Crystal; Space group; System; Functional; Remark; Calculated band-gap energy [eV]
KBa2TaO5; Immm, orthorhombic; -; HSE06 hybrid DFT; -; 4.8
Ca2YS3; P-3m1; -3% uniaxial strain along [0001]; HSE06 hybrid DFT; -; 0.0
SrCa4O5; C2/m; -; HISS; -; 6.0
Mg2SeTe; I-42d, tetragonal; +1.5% biaxial (100) strain at constant perpendicular cell length; HSE03; -; 2.9
Cs2KPdCl5F; Cm, monoclinic; -; HSE06 hybrid DFT; -; 0.0
Sr3PBr3; Pm-3m; -; HISS; -; 2.6
LaMgAsO; P4/nmm; -; DFT (PBEsol); -; 1.2
Sc4GaN5; Immm; on the lattice of Sc4InN5; DFT (PBEsol); -; 0.4
Al2CO; P-4m2, tetragonal; +3% (001) biaxial strain; HSE06 hybrid DFT; -; 2.4
In3AlAs2Sb2; Cmm2, orthorhombic; uniaxially strained by +1% along [010]; optB86b-vdW; -; 0.0
AuPd2Sn; I-4m2, tetragonal; fixed AuAg2Sn cell; HSE06 hybrid DFT; -; 0.0
GaAl3B2P6; P3m1; -; mTASK; -; 1.6
CaIrNiSi2; I-4m2, tetragonal; -; r2SCAN meta-GGA; -; 0.0
Ca3NbO4; P2/c; on the lattice of Ca3VO4; r2SCAN meta-GGA; doubtful: a missing or small moment may come from starting with too little spin, or none; 0.0
C15 HfNi2; Fd-3m; -; DFT (PBEsol); -; 0.0
KLiS; P6_3/mmc, hexagonal; -; HSE06 hybrid DFT; -; 3.8